First-principles data

We ran r²SCAN+rVV10 on one Cl2 molecule in SiO2 (amorphous, low density) (in the ring of 10 Si and 10 O forming one cell's limiting constriction, whose centre lies 2.78 Å from the nearest atom of the undistorted network, shortest contact 2.86 Å for Cl···O) (remark: the glass is a bond-switching model) and found that its hop length d over the migration barrier is 3.4 Å, its maximum displacement of any glass atom between the initial and final states of the hop is 0.2 Å, its single-jump Ea from the less stable side (coarser settings) is 0.13 eV and its activation energy for that single hop out of the deeper well (coarser computational settings) is 0.44 eV. When one Ar atom in porous organosilicate glass (SiCOH) with a CH3:Si ratio of 2:3 (Si27C18O45H54 model) (single-cell bottleneck, center-to-nearest-atom distance 2.87 Å in the pristine glass, closest approach 2.98 Å between Ar and H) is calculated with r²SCAN+rVV10 (remark: the glass is a bond-switching model; the top is approximate, as no saddle converged), the hop length d over the migration barrier is 3.0 Å, the maximum displacement of any glass atom between the initial and final states of the hop is 0.2 Å, the single-jump Ea from the less stable side (coarser settings) is 0.01 eV and the activation energy for that single hop out of the deeper well (coarser computational settings) is 0.07 eV.